First-principles data

According to PET-MAD-S 1.6 (machine-learned potential), CsLi2SbBr6 (R-3) (remark: without LO-TO splitting) has a highest optical phonon frequency at Γ of 250 cm^-1.
According to PBEsol, orthorhombic CdZnSe₂ (#31) (remark: without LO-TO splitting) has a highest optical phonon frequency at Γ of 213 cm^-1.
According to SevenNet-l3i5 (machine-learned potential), InGaAl4N3P3 (Cm) (-3% uniaxial strain along [100]) (remark: without LO-TO splitting) has a highest optical phonon frequency at Γ of 612 cm^-1.
At the LDA level, rhombohedral La₂PbSnO₆ (#148) (remark: without LO-TO splitting) shows a highest optical phonon frequency at Γ of 608 cm^-1.
According to PBEsol, cubic AgCuSb (#216) (-3% biaxial strain parallel to (001)) (remark: without LO-TO splitting) has a highest optical phonon frequency at Γ of 198 cm^-1.
At the SevenNet-0 (machine-learned potential) level, tetragonal NaLi₂KI₄ (#121) (remark: without LO-TO splitting) shows a highest optical phonon frequency at Γ of 257 cm^-1.
At the PBEsol level, monoclinic Al₄NP₂As (#8) (same cell size and shape as Ga₄NP₂As) (remark: without LO-TO splitting) shows a highest optical phonon frequency at Γ of 621 cm^-1.
At the r²SCAN level, tetragonal YZr₂N₃ (#139) (remark: without LO-TO splitting) shows a highest optical phonon frequency at Γ of 499 cm^-1.
According to r²SCAN, monoclinic PdV₂O₆ (#12) (remark: without LO-TO splitting) has a highest optical phonon frequency at Γ of 990 cm^-1.
According to vdW-DF2, trigonal PbGe₈Si₃ (#156) (at 4 gigapascals) (remark: without LO-TO splitting) has a highest optical phonon frequency at Γ of 371 cm^-1.
At the EAM (force field) level, hexagonal MoCu₂ (#191) (remark: without LO-TO splitting) shows a highest optical phonon frequency at Γ of 231 cm^-1.
At the PET-OMAD-S (machine-learned potential) level, tetragonal TaAu (#129) (-2.4% [100] uniaxial strain) (remark: without LO-TO splitting) shows a highest optical phonon frequency at Γ of 177 cm^-1.